DFT results

C7H13N3O3 (P-1)
functional: r²SCAN + SOC
r2SCAN gap with SOC: 5.24 eV

eakerite (Ca2Al2SnSi6O18(OH)2·2H2O)
functional: r²SCAN + SOC
r2SCAN gap with SOC: 5.24 eV